Q: What does r2SCAN give for GaSb (F-43m) with C on 1.56% of the Sb sites (2.7×10²⁰ cm⁻³) (periodic array of neutral dopants, at the undoped r2SCAN+rVV10 lattice, no spin-orbit coupling) (remark: not checked against measurements)?
A: The theoretical host bandgap before doping is 0.506 eV.

Q: What does r²SCAN ΔSCF give for a Ga atom (with a share of the trapped electrons; neighbours O at 1.90, 1.92 and 1.96 Å; nearest metal Zn at 2.43 Å; 3.41 Å from the defect) at interstitial H (charge -1; as a hydroxyl; nearest metals Ga at 2.5 Å, Zn at 2.5 Å, In at 3.0 Å, In at 3.0 Å and Ga at 3.0 Å) in amorphous multicomponent oxide with In, Ga and Zn cations in a mole ratio of 1:3:6 (remark: not checked against measurements; a learned potential made the glass; it may ionize in a larger cell; metals trap two of the electrons, and in HSE06 such forms are almost never as stable as charge +1; without the cell's charged background, about 0.2 eV higher per unit of positive charge)?
A: The Ga 2p XPS binding energy shift vs. the mean over Ga atoms in the defect-free film is -0.83 eV.

Task: estimate the r²SCAN+rVV10 result for an O vacancy near the SiO₂/Si₀.₇₅Ge₀.₂₅(001) interface, Si₀.₇₅Ge₀.₂₅ coherently strained to Si (2.0 Å into the amorphous SiO2 from interface 1, total charge 0, reaction: Si-Si + NH3 → Si-NH2 + H-Si) (remark: one path at one site in one model; an end point may not be fully relaxed; may include a change elsewhere in the stack; more than one step, with one saddle converged; not checked against measurements).
Answer: apparent activation energy relative to the separated neutral site and gas-phase NH₃ 0.61 eV

Q: What does rev-vdW-DF2 give for CH₃OH(ad) → CH₂OH(ad) + H(ad) on Cp/Rh(111) (Cp precoverage 1.9 × 10¹⁴ cm⁻²) (lateral cell area: 1.57 nm²) (remark: this method missed its lab check on clean surfaces' barriers)?
A: The forward barrier Ea,fwd, referenced to the adsorbed reactant is 0.65 eV and the reverse reaction barrier with respect to separately adsorbed products is 0.75 eV.

Task: estimate the CCSD(T)//ωB97X-D3(BJ) result for the gas-phase dissociative electron attachment e⁻ + WOCl4(AsH3) → WCl4(AsH3)⁻ + O (remark: not checked against measurements; a large triples correction).
Answer: thermodynamic energy threshold E_thr at 0 K 3.67 eV

Task: estimate the HISS result for a vacancy of P in zinc-blende GaP (space group F-43m) (net spin 0 μB at charge +1 and 1 μB at charge 0) (remark: one charge is never the lowest (negative U); one vibration describes it poorly; such values missed their lab check).
Answer: S (q = +1, from the q = 0 geometry) 50, energy of the effective phonon mode at charge +1, 1D configuration coordinate for the +1/0 transition 10 meV, S (q = 0, from the q = +1 geometry) 35, energy of the effective phonon mode at charge 0, 1D configuration coordinate for the +1/0 transition 10 meV, luminescence band width at 0 K for capture of an electron by the defect with charge +1 0.11 eV and full width at half maximum of the emission band at 0 K for hole capture at charge 0 0.15 eV

Q: What does RPBE//r²SCAN+rVV10 give for the etch step (*Si)2(*SiH)Si(NH2) + HCl(g) → (*Si)2(*SiH)SiCl + NH3(g) (HCl replacing NH2) on (100) face of silicon in the 2×1 reconstruction, with each dimer passivated by one NH₂ and one H and NH₂ confined to one side of the row (1.18 nm² slab model) (remark: r2SCAN+rVV10 missed its lab check on barriers; a higher saddle may lie on the way; the saddle covers only a later part of the step)?
A: The transition-state energy minus the sum of the isolated reactant energies is 0.07 eV.

Q: What does RPBE give for dangling bond on a silicon atom with two Si and one O nearest neighbors, in the vicinity of the HfSiO₄/Si(001) interface (0.6 Å into the Si from interface 2, the lower (001) face of Si against HfSiO4, total charge 0, reaction: Si-H → bare Si + H on a nearby anion) (remark: one path at one site in one model; the same calculation in HSE06 missed its lab check)?
A: The forward reaction barrier is 2.27 eV, the reverse reaction barrier is 0.49 eV and the reaction energy, ΔE is 1.77 eV.

Task: estimate the PBEsol result for the band of the O-H stretch of weakly hydrogen-bonded OH bonded to Si (the lower in wavenumber of 2 such; 2 modes per cell) at the reacting site before the step O-H* + SiMe2(NMe2)2 → O-SiMe2(NMe2)* + HNMe2 on (101) surface of α-cristobalite SiO₂ with 4.9 Q³ silanols/nm² (A_cell = 1.6 nm²) (remark: not checked against measurements; rough, from few k-points).
Answer: IIR per cell (in-plane, x + y) 1100 km/mol

Task: estimate the r²SCAN-D4//ωB97X-D3(BJ) result for gaseous WCl5(NMe3) (name: pentachloro(trimethylamine)tungsten) (remark: not checked against measurements).
Answer: ionization energy without geometry relaxation 7.72 eV, adiabatic IE 7.64 eV, EA (vertical) 2.65 eV, EA (adiabatic) 2.95 eV and VDE of the anion 3.07 eV

Q: What does binary-encounter-Bethe (BEB) theory on G0W0 levels//ωB97X-D3(BJ) give for gaseous Si(OtBu)2 (name: bis(tert-butoxo)silicon) (remark: this method missed its lab check)?
A: The total electron ionization (EI) cross-section maximum is 29.8 Å².

Task: estimate the optB88-vdW on rev-vdW-DF2 geometries result for an ordered monolayer of the sulfonic acid C8H18O3S (R-SO3H → RSO3* + H*, R = octyl, H* on a surface anion) on clean wz-ZnO(101̄0) surface (remark: not checked against measurements; a small difference, which magnifies errors).
Answer: incremental reaction energy per added molecule (2.39 → 2.98 nm⁻², negative if exothermic) -4.3 eV and incremental reaction energy per added molecule (2.98 → 3.98 nm⁻², negative if exothermic) -2.9 eV

Task: estimate the HSE06 result for a Cl_C-Al_Si pair in 4H-carborundum (4H polytype, charge -1, spin 1/2, on the hexagonal site of C and the quasi-cubic site of Si, about C1 symmetry, nucleus: C with 4 Si at 1.84 to 1.90 Å, 1.84 Å from the atom with the most spin).
Answer: isotropic ¹³C hyperfine coupling constant 33.5 MHz, anisotropic ¹³C HFC A_aniso (A∥ = A_iso + 2A_aniso) 1.87 MHz, net unpaired spin inside the atomic Voronoi polyhedron 0.031 electrons, atomic s spin population ρs (PAW sphere) 0.004 electrons and net p-electron spin within the atom's projector augmented-wave sphere 0.005 electrons

Q: What does binary-encounter-Bethe (BEB) theory on G0W0 levels//ωB97X-D3(BJ) give for gaseous Bi(vinyl)3 (name: trivinylbismuth) (remark: not checked against measurements)?
A: The σ_ion (total, electron impact, 10 eV) is 0.336 Å², the σ_ion (total, electron impact, 12 eV) is 2.04 Å², the σ_ion (total, electron impact, 15 eV) is 4.81 Å², the σ_ion (total, electron impact, 20 eV) is 9.65 Å², the σ_ion (total, electron impact, 30 eV) is 16.3 Å² and the σ_ion (total, electron impact, 50 eV) is 20.9 Å².

Q: What does RPBE on r²SCAN geometries give for Ti diffusing by the vacancy mechanism in tungsten monocarbide (space group P6̄m2, no. 187) (occupying the W lattice site, associated with a missing W atom) (remark: not checked against measurements; may not be converged with the cell's size)?
A: The solute–vacancy binding energy (positive = attractive) is 0.41 eV.

Q: What does r²SCAN+rVV10 give for a wurtzite Al₀.₈₆B₀.₁₄N(0001) thin film sandwiched between MoSi₂(110) electrodes under short-circuit conditions (8 cation planes thick, ordered alloy with zigzag chains of the rarer cation, tetragonal MoSi2 strained to fit the film, abrupt single-domain model) (remark: the same calculation in HSE06 missed its lab check; an electrode reconstructed)?
A: The electron barrier Φe at the interface with negative bound polarization charge is 2.90 eV, the conduction-band offset from the electrode Fermi level (P toward the interface) is 2.52 eV, the p-type SBH (polarization away from the interface) is 2.19 eV and the Schottky barrier for holes ΦBp (P toward the contact) is 2.56 eV.

Q: What does PBEsol ΔSCF on r²SCAN+rVV10 geometries give for a Cl atom (in Cl3Si; bonded to Si; one of 2 alike) of reacted SiCl4 (split into Cl3Si (on Ga and N) and Cl (on Ga)) on bare GaN(10-10) (coverage 1.01 per nm²) (remark: not checked against measurements; other products may be lower)?
A: The Cl 2p3/2 core-electron binding energy shift (ΔCEBE) relative to Cl bound to Si in an isolated SiCl₄ molecule is -1.74 eV.

Q: What does PBEsol give for the band of the Si-N stretch of NH2 bonded to Si (mixed with the rock of NH2 bonded to Si; one mode per cell) at the reacting site after the step N-MoCl4* + NH3 → N-MoCl3(NH2)* + HCl (earlier: MoCl5 binds at N-H and loses Cl as HCl; one surface proton had also moved) on NH₂/NH-terminated β-Si₃N₄(0001) (6.0 NH₂ nm⁻², 6.0 NH nm⁻²) (A_cell = 1.5 nm²) (remark: the product may have lower forms)?
A: The d_avg of the bonds involved in the stretching mode is 1.707 Å.

Q: What does HSE06 on r²SCAN geometries give for an added iridium atom in amorphous SiO₂ of normal density made by bond switching (charge state -1, EF at midgap, averaged over the lowest-energy site of each cell) (remark: not checked against measurements; the glass is a bond-switching model)?
A: The solution energy (atomic Ir reference) is -0.49 eV.

Task: estimate the RPBE//rev-vdW-DF2 result for Ir(hfac)(CO)2 adsorbed on Ir(211) precovered with 2.2 B per nm² (1.82 nm² cell, hfac: hexafluoroacetylacetonate) (remark: the same calculation in rev-vdW-DF2 missed its lab check on clean surfaces; an adsorbed state may be short-lived; it binds differently on the clean surface).
Answer: adsorption energy penalty vs. the clean surface (positive = weaker binding) 0.02 eV

Task: estimate the rev-vdW-DF2 result for an ordered monolayer of the alkene C8H8 (C-H* + R-CH=CH2 → C-CH2CH2R*, R = phenyl) on H-saturated diamond(111) with a single H bonded to each surface C atom (Γ = 3.65 molecules nm⁻², 1/cell).
Answer: mean number of adsorbate–substrate bonds 1 per molecule and bond length from the molecule's C to the surface's C 1.59 Å

Q: What does r²SCAN with a full core hole give for an O atom (neighbours Zn at 2.00 Å (which has 5 O), Zn at 2.02 Å (5 O), Zn at 2.06 Å (4 O), Zn at 2.17 Å (5 O), In at 2.17 Å (6 O)) in amorphous indium-zinc oxide (1:5 In:Zn) (melt-quench model no. 3, without defects, 1 eV smearing, energy calibration from the experimental ZnO peak position) (remark: such values missed their lab check; a learned potential made the glass)?
A: The E_onset (O K-edge, σ = 0.25 Mb) is 532.07 eV, the center of gravity of the O K-edge absorption from 528 to 548 eV is 538.83 eV, the energy position of peak 1 of 2 in the O K-edge X-ray absorption near-edge structure is 533.9 eV and the absorption peak position E_peak at the O K edge (peak 2 of 2) is 539.3 eV.

Q: What does RPBE//rev-vdW-DF2 give for the Mo(CO)₆/H₂O process for Mo, Mo(CO)₆(g) + 3 H₂O(g) → Mo(s) + 3 CO₂(g) + 3 CO(g) + 3 H₂(g) (remark: this method missed its lab check, putting depositions too far uphill)?
A: The electronic energy of reaction is 2.45 eV, the Gibbs reaction energy at 200 °C, all gases at 1 bar each is -1.08 eV, the Gibbs reaction energy at 300 °C, all gases at 1 bar each is -1.67 eV and the Gibbs reaction energy at 400 °C, all gases at 1 bar each is -2.27 eV.

Q: What does transition-state theory on rev-vdW-DF2//r²SCAN+rVV10 give for the ligand transfer F* + SiCl2(CH3)2 → Cl* + SiFCl(CH3)2, which hands Cl to a top Zr atom (originally bonded to 6 F) on (1̄11) surface of β-ZrF₄ (A = 1.80 nm² per surface cell) (remark: r2SCAN+rVV10 missed its lab check on barriers; the barrier may be largely the molecule's release from another site)?
A: The log10 of the rate of passing over the activation barrier in s⁻¹ per available site, gas reactant at 1 Torr, 150 °C is -6.1, the log10 of the rate of passing over the activation barrier in s⁻¹ per available site, gas reactant at 1 Torr, 250 °C is -4.9, the log10 of the rate of passing over the activation barrier in s⁻¹ per available site, gas reactant at 1 Torr, 350 °C is -4.1, the log10 of the rate constant (s⁻¹) from the adsorbed state at 150 °C is 0.6, the log10 of the rate constant (s⁻¹) from the adsorbed state at 250 °C is 2.7 and the log10 of the rate constant (s⁻¹) from the adsorbed state at 350 °C is 4.2.

Task: estimate the r²SCAN+rVV10 result for orthorhombic Pca2₁ ZrO₂ (-2% biaxial strain relative to the polar phase's (101) plane, lowest-energy orientation for this phase).
Answer: average volume per cation 33.14 Å3 and σ∥ (mean in-plane stress, tensile positive) -8.1 GPa

Q: What does r²SCAN+rVV10 give for one Au adatom at the triangular-microfaceted B step of the Mg(0001) surface (remark: this method missed its lab check on metal adatoms; one such structure, met by chance)?
A: The E_ads (free-atom reference) after it has entered or rearranged the surface is -4.792 eV.

Task: estimate the r2SCAN result for an O atom (bonded to 1 In, 1 Ga and 1 Zn; 3.16 Å from the defect) at an O vacancy holding one H (charge -1; as H on metal; the missing O was bonded to 2 In and 2 Zn; nearest metals In at 2.0 Å, Zn at 2.0 Å, In at 2.1 Å, Zn at 2.3 Å and Ga at 3.4 Å) in amorphous In-Ga-Zn oxide (In:Ga:Zn = 2:1:2) (remark: not checked against measurements; a learned potential made the glass; it may ionize in a larger cell; metals trap two of the electrons, and in HSE06 such forms are almost never as stable as charge +1; without the cell's charged background, about 0.2 eV higher per unit of positive charge; with the core hole its sign may differ).
Answer: initial-state O 1s core-level shift (CLS) from the mean O binding energy in the defect-free film -0.55 eV and initial-state ΔBE(O 1s) vs. the same atom without the defect -0.11 eV

Q: What does LAK with a full core hole on r²SCAN geometries give for an O atom (neighbours Zn at 1.95 Å (which has 4 O), In at 2.16 Å (5 O), In at 2.17 Å (6 O), In at 2.47 Å (5 O)) in amorphous indium-zinc oxide (5:1 In:Zn) (melt-quench model no. 5, without defects, 1 eV smearing, energy calibration from the experimental ZnO peak position) (remark: not checked against measurements; a learned potential made the glass)?
A: The oxygen K-edge photoabsorption cross section at peak 1 of 3 is 1.38 Mb, the O K-edge XANES peak height (absolute cross section, 2nd of 3 peaks) is 0.66 Mb and the absolute height of the 3rd of 3 oxygen K-edge absorption peaks is 0.46 Mb.

Task: estimate the r2SCAN result for an Au_Si center in iridium monosilicide (space group Pnma, no. 62).
Answer: Au Bader charge -0.33 e, Au site moment, m(Au) 0 μ_B, relaxation volume 6.7 Å3, minimum Au-Ir distance 2.65 Å and minimum Au-Si distance 2.65 Å

Q: What does B3LYP-D4/C-PCM with no outer waters give for [Zr(C₄H₄O₅)(H₂O)₅]²⁺ in aqueous solution (distorted capped trigonal prismatic, singlet, ligand bound by 1 alcohol O and 1 carboxyl O, protonated at carboxyl O; ligand, in any protonation state: L-malate)?
A: The O–H distance for the bond involving the most positive hydrogen atom is 0.972 Å, the zero-point energy is 555.1 kJ/mol and the Zr coordination number is 7.

Task: estimate the PBEsol ΔSCF on r²SCAN geometries result for a Mg_Al-Ga_Al pair in alpha-aluminum(III) oxide (space group R3̄c, no. 167) (charge -1, atom: Ga with 6 O at 1.87 to 2.10 Å, part of the defect) (remark: such values missed their lab check, which had only other elements).
Answer: Ga 2p BE shift referenced to the gallium-on-aluminum defect with charge 0 -0.49 eV

Task: estimate the r2SCAN result for Sc/Mo-codoped Hf₀.₅Zr₀.₅O₂ in the antipolar Pbca phase, 12.5 cation% Sc and 6.25 cation% Mo (zero pressure, one Hf₁₃Zr₁₃Sc₄Mo₂O₆₄ SQS) (remark: not checked against measurements).
Answer: shortest axis of the pseudocubic unit cell 5.013 Å, bpc (apc ≤ bpc ≤ cpc) 5.067 Å and longest edge of the pseudocubic cell 5.235 Å